{"compound": "(010)-oriented RuYSi surface", "space_group": "Pnma", "system": "6.4 Å thick", "method": "PBEsol", "surface energy σ [J/m^2]": 1.83}
{"compound": "(101̄0)-oriented Al₆FeSi₂ surface", "space_group": "P6̄2m", "system": "17.3 Å thick", "method": "HSE06", "remark": "doubtful: it includes the strain energy of another functional's geometry", "surface energy σ [J/m^2]": 0.85}
{"compound": "Y2Pt4InGa", "space_group": "P-3m1", "system": "(10-10) surface, 11.5 Å film", "method": "r2SCAN+D3(BJ)", "surface energy σ [J/m^2]": 2.04}
{"compound": "(100)-oriented Au₃Lu surface", "space_group": "Pmmn", "system": "7.4 Å thick", "method": "HSE06", "remark": "doubtful: it includes the strain energy of another functional's geometry", "surface energy σ [J/m^2]": 1.02}
{"compound": "V5Ir", "space_group": "Cmmm", "system": "(010) surface, 6.2 Å film", "method": "HSE06", "remark": "doubtful: it includes the strain energy of another functional's geometry", "surface energy σ [J/m^2]": 3.53}
{"compound": "(112̄0)-oriented Cd₃Mg₂SSe₄ surface", "space_group": "R3m", "system": "4.2 Å thick", "method": "HISS", "remark": "doubtful: it includes the strain energy of another functional's geometry", "surface energy σ [J/m^2]": 0.36}
{"compound": "(110)-oriented NiPt₂Cs₂Se₄ surface", "space_group": "Fmmm", "system": "11.3 Å thick", "method": "PBEsol", "surface energy σ [J/m^2]": 0.80}
{"compound": "(112̄0)-oriented GaNiTi₄N₂ surface", "space_group": "P6̄m2", "system": "7.4 Å thick", "method": "PET-OMat-S (machine-learned potential)", "surface energy σ [J/m^2]": 2.01}
{"compound": "SrNiGe2", "space_group": "Cmcm", "system": "(001) surface, 4.2 Å film", "method": "LDA", "remark": "doubtful: it includes the strain energy of another functional's geometry", "surface energy σ [J/m^2]": 1.23}
{"compound": "(110)-oriented InZnZr₂ surface", "space_group": "Pmmm", "system": "9.9 Å thick", "method": "PET-OMAD-S (machine-learned potential)", "surface energy σ [J/m^2]": 1.49}
{"compound": "ZrPd5Zn4", "space_group": "P4/mmm", "system": "(101) surface, 11.8 Å film", "method": "HSE06", "remark": "doubtful: it includes the strain energy of another functional's geometry", "surface energy σ [J/m^2]": 1.59}
{"compound": "(100)-oriented Ga₂InAs₂Sb surface", "space_group": "I4̄m2", "system": "6.3 Å thick", "method": "r²SCAN", "surface energy σ [J/m^2]": 0.62}
{"compound": "(001)-oriented CuLaCaTe₃ surface", "space_group": "P2₁/m", "system": "9.6 Å thick", "method": "HSEsol", "remark": "doubtful: it includes the strain energy of another functional's geometry", "surface energy σ [J/m^2]": 0.29}
{"compound": "(100)-oriented ordered InP₀.₄As₀.₆ surface", "space_group": "I4̄m2", "system": "8.5 Å thick", "method": "HSE06", "surface energy σ [J/m^2]": 0.58}
{"compound": "LaNiCuAl2", "space_group": "P4/nmm", "system": "(100) surface, 4.2 Å film", "method": "HSE06", "remark": "doubtful: it includes the strain energy of another functional's geometry", "surface energy σ [J/m^2]": 1.28}
{"compound": "(100)-oriented ZnLiNaO₂ surface", "space_group": "C2/m", "system": "15.8 Å thick", "method": "PBEsol", "surface energy σ [J/m^2]": 0.48}